With r²SCAN, we obtain for Ni5Pt (space group P-62m, no. 189) a Ni 3d PDOS at E_F (states/eV/Ni atom) of 1.39 and a Pt 5d PDOS at E_F (states/eV/Pt atom) of 0.81.

Calculations on GdCdSn2 (space group P4/mmm, no. 123) with r²SCAN yield a Gd 5d PDOS at E_F (states/eV/Gd atom) of 0.41, a Gd 4f PDOS at E_F (states/eV/Gd atom) of 0.086, a Cd 4d PDOS at E_F (states/eV/Cd atom) of 0.008, a Sn 5s PDOS at E_F (states/eV/Sn atom) of 0.057 and a Sn 5p PDOS at E_F (states/eV/Sn atom) of 0.33.